We ran DFT (PBEsol) on beryllium difluoride in Fm-3m and found that its total-energy difference E − E_P3121 is 834.2 meV per atom.
We ran non-SCC DFTB (tight binding) on alpha-cristobalite silicon(IV) oxide and found that its total-energy difference E − E_P3121 is 1.77 meV per atom.